First-principles data

Within MEAM (force field), MnNi2Co (P3m1) is found to have a volume of 11.3 Å³/atom.
Within PBEsol, rutile HfO2 (P42/mnm) (+0.8% (001) biaxial strain) is found to have an electron effective mass of 0.71 m_e.
Within PBEsol, alpha-Co (P63/mmc) (+3.6% (0001) biaxial strain) is found to have a strain normal to the (0001) plane of -1.975 %.
MnFeSi (P63/mmc) was studied in MACE-MPA-0 (machine-learned potential), where its lowest optical phonon at the zone centre (negative if imaginary) equals -149.7 cm⁻¹.